| Formula | Case | Functional | Shortest bond from adsorbate O to surface Rh [Å] | O-H bond length within the adsorbate [Å] |
|---|---|---|---|---|
| H2O adsorbed on CO-precovered Rh(111) with 9.9 CO per nm² | simulation cell of 1.01 nm² in the surface plane | rev-vdW-DF2 | 2.23 | 0.98 |